## a-Al2O3 with a surface OH coverage of 7.2 per nm², reaction [C5H7O2]* + AlMe2(OiPr) → Me* + [C5H7O2]AlMe(OiPr)* (AlMe2(OiPr) = isopropoxodimethylaluminium) at a full inhibitor layer of acetylacetone (enol) (bound by Hacac + OH* → C5H7O2* + H2O; 3.6 per nm²), 1.11 nm² cell, gas at 10 Pa
transition-state theory on optB88-vdW//r2SCAN+rVV10 results
remark: not checked against measurements; a higher saddle may lie on the way; an unconfirmed saddle; one patch of a glass that a learned potential made; the slab has a lower form; with estimated vibrations
base-10 logarithm of the unimolecular rate constant from the adsorbed state in s⁻¹ at 250 °C: -9.6

## a-HfO2 with a surface OH coverage of 6.7 per nm², reaction [C6H6N]* + Hf(MeCp)2Me(OMe) → Me* + [C6H6N]Hf(MeCp)2(OMe) (Hf(MeCp)2Me(OMe) = methoxo(methyl)bis(methylcyclopentadienyl)hafnium) at a full inhibitor layer of aniline (bound by aniline + OH* → C6H6N* + H2O; 4.2 per nm²), less one molecule per cell,, 1.19 nm² cell, gas at 10 Pa
transition-state theory on optB88-vdW//r2SCAN+rVV10 results
remark: not checked against measurements; one patch of a glass that a learned potential made; with estimated vibrations
base-10 logarithm of the unimolecular rate constant from the adsorbed state in s⁻¹ at 250 °C: -11.1

## a-Si3N4 with 4.3 NH2/nm² and 4.3 NH/nm², reaction RuCpEt(CO)2 → Ru(C5H5)Et(CO)* + CO (RuCpEt(CO)2 = dicarbonyl(cyclopentadienyl)(ethyl)ruthenium), 1.16 nm² cell, gas at 10 Pa
transition-state theory on rev-vdW-DF2//r2SCAN+rVV10 results
remark: this method missed its lab check on sticking probabilities; an approximate top, which may be no true saddle; its edge-sharing tetrahedra may be unusually reactive; one patch of a glass that a learned potential made; the slab has a lower form; with estimated vibrations
base-10 logarithm of the unimolecular rate constant from the adsorbed state in s⁻¹ at 250 °C: -7.1

## methylated amorphous SiO2 with 2.8 × 10¹⁴ Si-CH3/cm² and 1.4 × 10¹⁴ OH/cm² (SiOCH model), reaction O-H* + Ru(chd)(CO)3 → O-Ru(CO)3(chd·H)* (Ru(chd)(CO)3 = tricarbonyl(1,3-cyclohexadiene)ruthenium) at a full inhibitor layer of bis(dimethylamino)dimethylsilane (bound by SiMe2(NMe2)2 + H* → SiC4H12N* + C2H7N; 0.7 per nm²), 1.45 nm² cell, gas at 10 Pa
transition-state theory on ωB97M-V//r2SCAN+rVV10 results
remark: not checked against measurements; from a constrained structure, not a true saddle; one patch of a glass that a learned potential made; the slab may have a lower form; with estimated vibrations
base-10 logarithm of the unimolecular rate constant from the adsorbed state in s⁻¹ at 250 °C: -20.6

## clean copper (111) surface, reaction Mo(NMe2)4 → Mo(NMe2)3* + NMe2* (Mo(NMe2)4 = tetrakis(dimethylamido)molybdenum), 0.88 nm² cell, gas at 10 Pa
transition-state theory on optB88-vdW//r2SCAN+rVV10 results
remark: r2SCAN+rVV10 missed its lab check on sticking probabilities; crowded by its periodic images; the saddle may be that of another motion
base-10 logarithm of the unimolecular rate constant from the adsorbed state in s⁻¹ at 250 °C: 8.6

## a-InGaZnO4 with a surface OH coverage of 6.9 per nm², reaction MoO2Cl2 → MoO2Cl* + Cl* at a full inhibitor layer of aniline (bound by aniline + OH* → C6H6N* + H2O; 4.3 per nm²), less one molecule per cell,, 1.16 nm² cell, gas at 10 Pa
transition-state theory on HSE06-D3(BJ)//r2SCAN+rVV10 results
remark: not checked against measurements; one patch of a glass that a learned potential made; the slab has a lower form; with estimated vibrations
base-10 logarithm of the unimolecular rate constant from the adsorbed state in s⁻¹ at 400 °C: 4.2

## clean tungsten (110) surface, reaction HfCpCl3 → C5H4Cl3Hf* + H* (by C-H scission; HfCpCl3 = trichloro(cyclopentadienyl)hafnium) at a full inhibitor layer of acetylacetone (enol) (bound by Hacac → C5H7O2* + ½ H2; 2.7 per nm²), 1.48 nm² cell, gas at 10 Pa
transition-state theory on rev-vdW-DF2//r2SCAN+rVV10 results
remark: not checked against measurements; with estimated vibrations
base-10 logarithm of the unimolecular rate constant from the adsorbed state in s⁻¹ at 250 °C: -16.8

## clean platinum (111) surface, reaction [C5H14NSi]* + Hf(NMe2)4 → NMe2* + [C5H14NSi]Hf(NMe2)3* (Hf(NMe2)4 = tetrakis(dimethylamido)hafnium) at a full inhibitor layer of (dimethylamino)trimethylsilane (bound by SiMe3(NMe2) → SiC5H14N* + ½ H2; 1.8 per nm²), 1.67 nm² cell, gas at 10 Pa
transition-state theory on rev-vdW-DF2//r2SCAN+rVV10 results
remark: not checked against measurements; with estimated vibrations
base-10 logarithm of the unimolecular rate constant from the adsorbed state in s⁻¹ at 250 °C: -6.8

## model ruthenium native oxide, disordered RuO2 on Ru(0001), OH density 3.8 per nm², reaction [C2H3O2]* + HfCl4 → Cl* + [C2H3O2]HfCl3* at a full inhibitor layer of acetic acid (bound by AcOH + OH* → C2H3O2* + H2O; 3.8 per nm²), less one molecule per cell,, 1.57 nm² cell, gas at 10 Pa
transition-state theory on rev-vdW-DF2//r2SCAN+rVV10 results
remark: not checked against measurements; its electronic state is in doubt; one patch of a glass that a learned potential made; the reference layer relaxed to a lower form; with estimated vibrations
base-10 logarithm of the unimolecular rate constant from the adsorbed state in s⁻¹ at 250 °C: 7.4

## clean molybdenum (110) surface, reaction [C4H7O]* + Ru(tmm)(CO)3 → [C4H7O]Ru(tmm)(CO)2* + CO (Ru(tmm)(CO)3 = tricarbonyl(trimethylenemethane)ruthenium) at a full inhibitor layer of butanal (bound by butanal → C4H7O* + ½ H2; 5.9 per nm²), less one molecule per cell,, 1.54 nm² cell, gas at 10 Pa
transition-state theory on rev-vdW-DF2//r2SCAN+rVV10 results
remark: not checked against measurements; from a constrained structure, not a true saddle; with estimated vibrations
base-10 logarithm of the unimolecular rate constant from the adsorbed state in s⁻¹ at 250 °C: -15.8

## amorphous Ta2O5 with 4.7 OH per nm², carrying the product of O-H* + Ru(tmm)(CO)3 → O-Ru(CO)3(tmm·H)*, reaction Ru(CO)3(tmm·H)* + H2 → RuH(CO)3* + tmm·H2, 1.27 nm² cell, gas at 10 Pa
transition-state theory on HSE06-D3(BJ)//r2SCAN+rVV10 results
remark: not checked against measurements; one patch of a glass that a learned potential made; the slab has a lower form; with estimated vibrations
base-10 logarithm of the unimolecular rate constant from the adsorbed state in s⁻¹ at 250 °C: -2.3

## clean ruthenium (0001) surface, reaction MoCl5 → MoCl5* (between the inhibitors) at a full inhibitor layer of butanal (bound by butanal → C4H7O* + ½ H2; 3.8 per nm²), 1.57 nm² cell, gas at 10 Pa
transition-state theory on rev-vdW-DF2//r2SCAN+rVV10 results
remark: not checked against measurements; from a constrained structure, not a true saddle; the adsorbed precursor is ionized, so this holds only at about one per cell; the top may be a constrained point on the way into the layer; with estimated vibrations
base-10 logarithm of the unimolecular rate constant from the adsorbed state in s⁻¹ at 400 °C: 10.4

## hydroxylated m-ZrO2(-111) with 4.5 × 10¹⁴ bridging OH/cm², reaction [C5H7O2]* + Hf(NMe2)4 → NMe2* + [C5H7O2]Hf(NMe2)3* (Hf(NMe2)4 = tetrakis(dimethylamido)hafnium) at a full inhibitor layer of acetylacetone (enol) (bound by Hacac + OH* → C5H7O2* + H2O; 3.0 per nm²), 1.33 nm² cell, gas at 10 Pa
transition-state theory on ωB97M-V//r2SCAN+rVV10 results
remark: not checked against measurements; from a constrained structure, not a true saddle; with estimated vibrations
base-10 logarithm of the unimolecular rate constant from the adsorbed state in s⁻¹ at 250 °C: -30.2

## amorphous MoO3, OH coverage 4.1 nm⁻² (native MoOx model), reaction O-H* + HfCp2Me2 → O-Hf(C5H5)2Me* + CH4 (HfCp2Me2 = bis(cyclopentadienyl)dimethylhafnium), 1.46 nm² cell, gas at 10 Pa
transition-state theory on optB88-vdW//r2SCAN+rVV10 results
remark: r2SCAN+rVV10 missed its lab check on sticking probabilities; an upper limit; from a constrained structure, not a true saddle; one patch of a glass that a learned potential made; with estimated vibrations
base-10 logarithm of the unimolecular rate constant from the adsorbed state in s⁻¹ at 250 °C: 5.2

## (110)-oriented silicon terminated with one hydrogen per topmost surface atom, reaction Si2H6 → SiH2(SiH3)* + H* (opening one of the surface's Si-Si bonds), 1.25 nm² cell, gas at 10 Pa
transition-state theory on HSE06-D3(BJ)//r2SCAN+rVV10 results
remark: r2SCAN+rVV10 missed its lab check on sticking probabilities; with estimated vibrations
base-10 logarithm of the unimolecular rate constant from the adsorbed state in s⁻¹ at 250 °C: -11.7

## 4H-SiC(0001), with one H on each top Si atom, reaction Si-H* + SiMe3(NMe2) → Si-NMe2* + SiHMe3 (SiMe3(NMe2) = (dimethylamino)trimethylsilane), 0.98 nm² cell, gas at 10 Pa
transition-state theory on optB88-vdW//r2SCAN+rVV10 results
remark: r2SCAN+rVV10 missed its lab check on sticking probabilities; on the hexagonally stacked one of this polytype's two terraces; with estimated vibrations
base-10 logarithm of the unimolecular rate constant from the adsorbed state in s⁻¹ at 250 °C: -24.1

## amorphous TiO2 with 4.1 OH per nm², reaction Hf(MeCp)2Me(OMe) → Hf(MeCp)2(OMe)* + Me* (Hf(MeCp)2Me(OMe) = methoxo(methyl)bis(methylcyclopentadienyl)hafnium), 1.46 nm² cell, gas at 10 Pa
transition-state theory on ωB97M-V//r2SCAN+rVV10 results
remark: r2SCAN+rVV10 missed its lab check on sticking probabilities; a lower path may exist; one patch of a glass that a learned potential made; the saddle covers only part of the step; with estimated vibrations
base-10 logarithm of the unimolecular rate constant from the adsorbed state in s⁻¹ at 250 °C: 3.2

## clean TiN(100), reaction Mo(PhEt)2 → Mo(PhEt)* + PhEt* (Mo(PhEt)2 = bis(ethylbenzene)molybdenum) at a full inhibitor layer of acetic acid (bound by AcOH → C2H3O2* + ½ H2; 5.6 per nm²), 1.78 nm² cell, gas at 10 Pa
transition-state theory on rev-vdW-DF2//r2SCAN+rVV10 results
remark: not checked against measurements; from a constrained structure, not a true saddle; its electronic state is in doubt; with estimated vibrations
base-10 logarithm of the unimolecular rate constant from the adsorbed state in s⁻¹ at 250 °C: -55.1